Simulation summary

| crystal | symmetry | case | functional | remark | result |
|---|---|---|---|---|---|
| SnZnO2 | P-1 | - | r2SCAN meta-GGA | - | calculated minimum direct energy gap 2.033 eV |
| PbIr2Y5 | Fmmm, #69 | V_Y[0] (site 2 of 3), supercell of 32 atoms | DFT (PBEsol) | - | density of states within about 0.4 eV of the Fermi energy 0.891 states/eV per atom |
| ordered MgS0.5Se0.5 | Pmmn, #59 | - | TPSS | doubtful: it includes the strain energy of another functional's geometry | ΔH_f -1.5 eV atom⁻¹ |
| Al2RuHf6 | P-62m, #189 | - | DFT-LDA | - | density of states within about 0.4 eV of the Fermi energy 0.965 states/eV per atom |
| SnGe4Si9 | R3m | neutral H interstitial, 42-atom cell | r2SCAN meta-GGA | - | largest atomic shift in the host crystal 0.418 angstrom |
| TaVO5 | P4/n | (100) surface, 13.6 Å film | DFT (PBEsol) | - | valence band maximum below the vacuum level 7.4 eV |
| ordered TiV2Mo0.5W0.5Si2 | Cm, #8 | - | HSE06 hybrid DFT | - | density of states within about 0.4 eV of the Fermi energy 0.467 states/eV per atom; ΔH_mix relative to TiV2WSi2 (Amm2) and TiV2MoSi2 (Amm2) 0.240 meV per atom |
| CuIr3Hf4 | I4/mmm, #139 | - | DFT (PBEsol) | - | density of states within about 0.4 eV of the Fermi energy 0.601 states/eV per atom; Hill-averaged shear modulus G_H 44.49 GPa; Young's modulus E in the Hill approximation 123.5 GPa; elastic stiffness coefficient c11 283.2 GPa; elastic stiffness coefficient c12 135.9 GPa; elastic stiffness coefficient c13 168.4 GPa |
| CoRh3Ni4Cu6 | Pm | - | DFT (PBEsol) | - | cell volume per atom 12 Å^3/atom |
| Zn2Sn2As3Sb | C2 | Hg substituting for Zn, 1 in 8 | r2SCAN meta-GGA | - | energy of substitution 0.8 eV |
| NbInO3 | R-3, #148 | two-dimensional crystal, layer count 4 | r2SCAN+rVV10 | - | electron affinity (EA) 3.5 eV |
| ordered In1.5Ga0.5S2Te | Cm, #8 | N_S (site 4 of 4), 1-in-12 replacement | EV93 | - | density of states within about 0.4 eV of the Fermi energy 0.149 states/eV per atom |
| ordered Mg0.75Cd1.25Si | P-43m, #215 | - | MS-PBEl | - | reflectivity at 589 nm 56.09 %; k (589 nm) 2.863; k (193 nm) 2.019 |
| Cd6SSe3Te2 | Cm, #8 | V_Te[0] (site 2 of 2), 24-atom supercell, elemental reference states | r2SCAN meta-GGA | - | defect formation enthalpy ΔH_f 2.7 eV |
| (100)-oriented lithia surface | P4_2/mnm, #136 | film thickness 10.7 Å | DFT-LDA | - | electron affinity (EA) 1.3 eV |
| Rb2NiF5 | P4/mmm | - | HISS | - | calculated largest gap near E_F 3.783 eV; calculated energy separation between the highest filled and lowest empty states 3.783 eV; maximum local spin moment 0.914 Bohr magnetons |
| TaMo3S4Se4 | - | P substituting for S (site 2 of 4) in a sheet, 1 in 12 | vdW-DF-C09 | - | density of states within about 0.4 eV of the Fermi energy 0.380 states/eV per atom |
| SnAlO3 | P-31m, #162 | Zn_Al, 1-in-6 replacement | WC | - | calculated largest gap near E_F 1.760 eV; calculated energy separation between the highest filled and lowest empty states 0.000 eV |
| AuK2IBr4 | C2/m, #12 | - | HSE06 hybrid DFT | - | calculated band gap E_g 1.1 eV |
| SrCdSbBr | R-3m | neutral H interstitial, 32-atom cell | optB88-vdW | - | calculated energy separation between the highest filled and lowest empty states 0.000 eV |
| MoW5N6 | P3m1, #156 | Ta_W (site 5 of 5), 1-in-20 replacement | SG4 | doubtful: it includes the strain energy of another functional's geometry | energy of substitution -1.0 eV |
| BiAg2SrF8 | P-1, #2 | Bi_Ag[0], 36-atom supercell, elemental reference states | SevenNet-l3i5 (machine-learned potential) | - | defect formation enthalpy ΔH_f -5.3 eV |
| (101)-oriented cobalt digermanide surface | I4/mcm, #140 | film thickness 9.4 Å | HSE06 hybrid DFT | - | density of states within about 0.2 eV of the Fermi energy 0.379 states/eV per atom |
| ordered GeS0.25Se0.25Te0.5 | R3m, #160 | V_Se[0], 32-atom supercell, elemental reference states | DFT (PBEsol) | - | defect formation enthalpy ΔH_f 1.8 eV |